Calculated properties

| Crystal | Space group | Theory | Direct absorption onset at α = 1 μm⁻¹ [eV] | Calculated E_onset − Eg [eV] | Direct absorption onset at α = 10 μm⁻¹ [eV] | Direct absorption coefficient at 589 nm [per μm] | Limiting efficiency of a 0.5-micrometre-thick solar cell based on the direct absorption spectrum [%] |
|---|---|---|---|---|---|---|---|
| Ca₃Ni₃(AsO₄)₄ | P2₁/c, #14 | r²SCAN+U shifted to the HSE06 gap | 4.18 | 0.35 | 5.91 | 0.00 | 0.0 |
| C₂₀H₂₄N₂ | P1̄, #2 | r²SCAN+rVV10 shifted to the HSE06 gap | 3.58 | 0.01 | 5.16 | 0.00 | 0.8 |
| C₆H₂N₁₀O₁₀ | P2₁/c, #14 | r²SCAN+rVV10 shifted to the HSE06 gap | 4.29 | 0.49 | 4.33 | 0.00 | 0.0 |
| C₃₀H₃₄O₂ | P1̄, #2 | r²SCAN+rVV10 shifted to the HSE06 gap | 4.07 | 0.06 | 4.10 | 0.00 | 0.0 |
| Rb3PbCl5 | Pnma | r²SCAN+rVV10 shifted to the HSE06 gap | 5.46 | 0.05 | 5.58 | 0.00 | 0.0 |
| BaAgB₉O₁₅ | R3c, #161 | r²SCAN shifted to the HSE06 gap | 6.32 | 0.50 | 8.14 | 0.00 | 0.0 |
| NaZn2GaS4 | I-42m | r²SCAN shifted to the HSE06 gap | 3.44 | 0.09 | 4.41 | 0.00 | 1.6 |
| CdSbO₂F | P2₁/m, #11 | r²SCAN+rVV10 shifted to the HSE06 gap | 3.33 | 0.08 | 4.82 | 0.00 | 2.0 |
| NiC₂N₂H₄S₄ | P2₁/c, #14 | r²SCAN+rVV10 shifted to the HSE06 gap | 3.25 | 0.02 | 3.74 | 0.00 | 2.5 |
| C₁₆H₂₈Cl₂N₄PdS₂ | P1̄, #2 | r²SCAN+rVV10 shifted to the HSE06 gap | 4.98 | 0.79 | 5.58 | 0.00 | 0.0 |
| cesium potassium iron chloride CsK₂FeCl₅ | I4/mcm, #140 | r²SCAN+U+rVV10 shifted to the HSE06 gap | 4.08 | 0.41 | 6.16 | 0.00 | 0.0 |
| sodium manganese indium bromide Na₃MnIn₃Br₈ | R3̄m, #166 | r²SCAN+U+rVV10 shifted to the HSE06 gap | 3.71 | 0.86 | 3.77 | 0.00 | 0.4 |